Compound  Space group  Case  Theory  Remark  Result
Fe2CoNi (001) surface  Cmcm, #63  slab thickness = 4.0 Å  DFT-r2SCAN  -  DOS near E_F (about ±0.2 eV) 0.465 states/eV per atom; spin polarization near the Fermi level -26.78 %; largest local magnetic moment (spin contribution) 3.090 μ_B
NbCrGe (10-10) surface  P-62m, #189  slab thickness = 17.4 Å  revPBE  doubtful  DOS near E_F (about ±0.2 eV) 0.714 states/eV per atom
D019 NbCo3 (0001) surface  -  slab thickness = 6.2 Å  DFT-PBE  -  DOS near E_F (about ±0.2 eV) 1.890 states/eV per atom
CrSn2 (0001) surface  P6_422, #181  slab thickness = 12.4 Å  DFT-PBEsol  -  DOS near E_F (about ±0.2 eV) 0.764 states/eV per atom; spin polarization near the Fermi level 3.31 %; largest local magnetic moment (spin contribution) 3.384 μ_B
WMoSi4  -  (100) surface slab, film thickness ca. 8 Å, Miller indices {001} in the underlying tetragonal lattice, Ge substitution at the outermost Si positions  DFT-PBEsol  -  DOS near E_F (about ±0.2 eV) 0.577 states/eV per atom
fcc Pd (110) surface  -  slab thickness = 7.0 Å  revPBE  -  DOS near E_F (about ±0.2 eV) 2.294 states/eV per atom
CdSnGe2Te2  R3m  -  PBE+D3(BJ)  -  DOS near E_F (about ±0.2 eV) 0.244 states/eV per atom
TaW3Mo  Fmm2, #42  -  DFT-r2SCAN  -  DOS near E_F (about ±0.2 eV) 0.397 states/eV per atom
Ga3Sn  -  (010) film, about 8 Å thick (on the ordered crystal's own axes), with Pb for the outermost Sn  revPBE+D3(BJ)  -  DOS near E_F (about ±0.2 eV) 0.247 states/eV per atom
ScTaGa2Si2  C2, #5  -  DFT-PBE  -  DOS near E_F (about ±0.2 eV) 0.637 states/eV per atom
SnBi  -  (001) film, about 10 Å thick, with Zn for the outermost Sn  DFT (LDA)  doubtful  DOS near E_F (about ±0.2 eV) 0.572 states/eV per atom
TaW  -  (100) surface slab, ca. 8 Å thick, outermost tantalum exchanged for molybdenum  DFT-PBE  -  DOS near E_F (about ±0.2 eV) 1.208 states/eV per atom
TiW2 (100) surface  Fmmm, #69  slab thickness = 6.3 Å  DFT-PBEsol  -  DOS near E_F (about ±0.2 eV) 1.268 states/eV per atom
Ni2SSe  P4mm, #99  -  rev-vdW-DF2  -  DOS near E_F (about ±0.2 eV) 1.173 states/eV per atom; mean Fermi speed 3.152 10⁵ m/s
NbW  Cmmm, #65  -  DFT-PBE  -  DOS near E_F (about ±0.2 eV) 0.609 states/eV per atom; mean Fermi speed 7.660 10⁵ m/s
TaVRu2 (110) surface  P4/mmm, #123  slab thickness = 8.3 Å  DFT-r2SCAN  -  DOS near E_F (about ±0.2 eV) 1.019 states/eV per atom